Simulation summary

According to r²SCAN, Ag5Pb3Zn8In(AsO4)12 (space group C2) has a shear modulus of 33 GPa and a Young's modulus of 90 GPa.
According to r2SCAN+rVV10, Sr3SbAs (space group Pnma, no. 62) has a shear modulus of 16 GPa and a Young's modulus of 42 GPa.
At the r2SCAN+rVV10 level, O3-NaScO2 (space group R-3m) shows a shear modulus of 82 GPa and a Young's modulus of 200 GPa.
According to r2SCAN+U, Ti2O3 (space group Immm) has a shear modulus of 81 GPa and a Young's modulus of 213 GPa. In the lab, Ti2O3 (R-3c) shows a shear modulus of 94.5 GPa.
According to r²SCAN, Sc6Nb3C8 (space group P-31m) has a shear modulus of 136 GPa and a Young's modulus of 327 GPa.
According to r²SCAN, Y2GeSi (space group P2_1/m, no. 11) has a shear modulus of 66 GPa and a Young's modulus of 158 GPa.
According to r²SCAN, scandium titanium germanide (Sc3Ti2Ge3) (space group Pnma, no. 62) has a shear modulus of 63 GPa and a Young's modulus of 155 GPa.
At the r²SCAN level, cesium calcium gold arsenide (CsCaAu2As2) (space group P-3m1, no. 164) shows a shear modulus of 22 GPa and a Young's modulus of 58 GPa.
At the r2SCAN+rVV10 level, tin telluride (Sn3Te4) (space group R-3m, no. 166) shows a shear modulus of 9 GPa and a Young's modulus of 24 GPa.
At the r²SCAN level, NiPb intermetallic (space group P4/nmm, no. 129) shows a shear modulus of 19 GPa and a Young's modulus of 51 GPa.
According to r2SCAN+U, lithium iron oxide (Li3FeO4) (space group I-43m, no. 217) has a shear modulus of 76 GPa and a Young's modulus of 180 GPa.
At the r²SCAN level, scandium germanide (ScGe3) (space group Cmcm, no. 63) shows a shear modulus of 61 GPa and a Young's modulus of 149 GPa.
According to r²SCAN, CuAu6Al2 intermetallic (space group Fmmm, no. 69) has a shear modulus of 22 GPa and a Young's modulus of 62 GPa.
At the r²SCAN level, lithium zinc fluoride (Li2ZnF4) (space group Fd-3m, no. 227) shows a shear modulus of 25 GPa and a Young's modulus of 67 GPa.
According to r2SCAN+U+rVV10, gadolinium copper oxide (Gd2CuO4) (space group I4/mmm, no. 139) has a shear modulus of 73 GPa and a Young's modulus of 189 GPa.
At the r²SCAN level, cesium sodium indium fluoride (CsNaIn2F6) (space group Pc, no. 7) shows a shear modulus of 16 GPa and a Young's modulus of 43 GPa.
According to r²SCAN, CdLi2GeO4 (space group Pmn2_1, no. 31) has a shear modulus of 37 GPa and a Young's modulus of 97 GPa.
According to r²SCAN, Ta7PtB8 (space group Pmmn) has a shear modulus of 205 GPa and a Young's modulus of 501 GPa.
According to r²SCAN, Co7Ir3 intermetallic (space group Amm2, no. 38) has a shear modulus of 111 GPa and a Young's modulus of 283 GPa.
At the r²SCAN level, Pt2AgAu3 (space group Amm2) shows a shear modulus of 37 GPa and a Young's modulus of 103 GPa.
At the r2SCAN+rVV10 level, platinum copper telluride (Pt6CuTe) (space group Fm-3m, no. 225) shows a shear modulus of 40 GPa and a Young's modulus of 114 GPa.
According to r²SCAN, TlZr2ScC2S2 (space group R-3m, no. 166) has a shear modulus of 58 GPa and a Young's modulus of 148 GPa.
At the r²SCAN level, gold titanium oxide (AuTi15O32) (space group P-1, no. 2) shows a shear modulus of 99 GPa and a Young's modulus of 254 GPa.
According to r²SCAN, Cu3Ac2Sr4Ba6O6N6 (space group Immm, no. 71) has a shear modulus of 34 GPa and a Young's modulus of 90 GPa.
According to r2SCAN+rVV10, GaZnMgSbN4 (space group Pc, no. 7) has a shear modulus of 77 GPa and a Young's modulus of 199 GPa.
According to r²SCAN, RuIrZn6 (space group P-3m1) has a shear modulus of 55 GPa and a Young's modulus of 149 GPa.
According to r²SCAN, IrHf2ScGeSi (space group Cmcm, no. 63) has a shear modulus of 63 GPa and a Young's modulus of 165 GPa.
At the r²SCAN level, CaTeO4 (space group Pbcn, no. 60) shows a shear modulus of 44 GPa and a Young's modulus of 115 GPa.
According to r2SCAN+rVV10, radium telluride (RaTe) (space group Pm-3m, no. 221) has a shear modulus of 19 GPa and a Young's modulus of 49 GPa.
At the r²SCAN level, Ta2Ti3BiCa3CsO16 (space group P-1, no. 2) shows a shear modulus of 59 GPa and a Young's modulus of 149 GPa.
At the r²SCAN level, copper manganese chromium oxide (CuMn2CrO6) (space group C2/m, no. 12) shows a shear modulus of 34 GPa and a Young's modulus of 91 GPa.
At the r²SCAN level, Ti6Nb21C26 (space group Fm-3m) shows a shear modulus of 201 GPa and a Young's modulus of 489 GPa.